With PBEsol, we obtain for TaPtRhZn (space group I-4m2) a min. optical phonon freq. at Γ (imag. as negative) of 132.0 cm^-1, an ab-plane electron-phonon resistivity at 300 K of 42.81 μΩ cm, a phonon-limited electrical resistivity ρc at 300 K of 14.65 μΩ cm, a λ of 0.200 and a mean free path of electrons at 300 K of 14.00 nm. With LDA, we obtain for KNaC2N2 (space group Pmc2_1) (remark: doubtful) a conduction-band effective mass of 2.03 mₑ. Calculations on ScNiSi (space group P-62m) with r2SCAN+rVV10 yield a N(E) within ~0.2 eV of EF of 0.344 states/eV per atom. Calculations on MgZrAuAg (space group F-43m) with WC yield a N(E) within ~0.2 eV of EF of 0.440 states/eV per atom and an average Fermi velocity of 5.046 10⁵ m/s. Calculations on GeHf3C3Sn (space group Amm2) with vdW-DF-cx yield a N(E) within ~0.2 eV of EF of 0.351 states/eV per atom. Calculations on Sn4S5O (space group Cm) with rVV10 (remark: doubtful: the cell and its end members may not have kept one structure) yield a ΔE_mix vs. C2/m Sn2O3 and C2/m Sn2S3 of 43.80 meV per atom. Calculations on InAl3NSb3 (space group R3m) with PBEsol yield a N(E) within ~0.2 eV of EF of 0.326 states/eV per atom. With MACE-MPA-0 (machine-learned potential), we obtain for CaMg3O4 (space group Cmmm) an E_f of -2.82 eV atom⁻¹. With HSEsol, we obtain for Sc2ZrAg3 (space group P4/mmm) a calculated band gap Eg of 0.00 eV. Calculations on NbMoB2 (space group Pmc2_1) with HSE06 yield an E_f of -0.74 eV atom⁻¹. Calculations on Rh2As (space group Fm-3m) with HSE06 yield an E_f of -0.72 eV atom⁻¹. With r²SCAN, we obtain for Zn2GaAl3O8 (space group R-3m) (+2.4% biaxial strain in the (0001) plane) a strain energy of 14.36 meV per atom and an average in-plane normal stress (+ tensile, − compressive) of 9.621 GPa.